We ran HSE06 on Gd1 O4 Pr1 Rb2 (P-3m1) (remark: 4f levels left out) and found that its theoretical band gap Eg is 4.9 eV.
We ran HSE06 on PbLu2S4 (Pnma) and found that its theoretical band gap Eg is 2.9 eV.
When C12H4O2S5 (P-1) is calculated with HSE06, the theoretical band gap Eg is 1.9 eV.
We ran HSE06 on Ag2 Br4 Rb1 (P4_2/mmc) and found that its theoretical band gap Eg is 0.0 eV.
We ran r²SCAN on Mn1 Ru5 (Cm) and found that its theoretical band gap Eg is 0.0 eV.
When KMnVS3 (Cmcm) is calculated with HSE06, the theoretical band gap Eg is 1.3 eV.
We ran r2SCAN+rVV10 on C14H14IN3 (P-1) and found that its theoretical band gap Eg is 1.8 eV.
When Ag1 Gd1 O8 W2 (C2/m) is calculated with HSE06, the theoretical band gap Eg is 4.5 eV.
We ran HSE06 on Ag2 Cu1 Ga1 Se4 (I-4) and found that its theoretical band gap Eg is 0.0 eV.
We ran HSE06 on Pd3 Rb2 S6 U1 (Fmmm) and found that its theoretical band gap Eg is 1.7 eV.
We ran r2SCAN+rVV10 on C12H12Ag2CoN8 (P-42_1c) and found that its theoretical band gap Eg is 2.6 eV.
We ran HSE06 on Li1 O6 U2 (Pnn2) and found that its theoretical band gap Eg is 3.0 eV.
We ran r²SCAN on Ta3Ir5 (Cmmm) and found that its theoretical band gap Eg is 0.0 eV.
We ran HSE06 on N2 Se2 Te1 (C2/m) and found that its theoretical band gap Eg is 0.9 eV.
When Fr1 Sb1 Sn1 (P6_3mc) is calculated with HSE06, the theoretical band gap Eg is 0.4 eV.
When C24H32CuN8O4S2 (P-1) is calculated with HSE06, the theoretical band gap Eg is 3.7 eV.